First-principles data

According to r²SCAN+rVV10, N2 on α-cristobalite SiO2(101) with 4.9 single silanols per nm² (coverage 0.61 per nm², intact) has a d_min(N_ads···H_surf), nonbonded of 2.44 Å and a largest adsorption-induced change in N-N bond length of 0.000 Å.